First-principles data

compound, space group, method, La 5d orbital occupancy per atom, La 4f orbital occupancy per atom, DOS-weighted average of E − EF over occupied La 4f states [eV], Cu 3d orbital occupancy per atom, DOS-weighted average of E − EF over occupied Cu 3d states [eV], Bi 6s orbital occupancy per atom
La4Cu3Bi8, P-4m2, r2SCAN+rVV10, 2.2, 0.2, -1.37, 9.8, -3.12, 1.7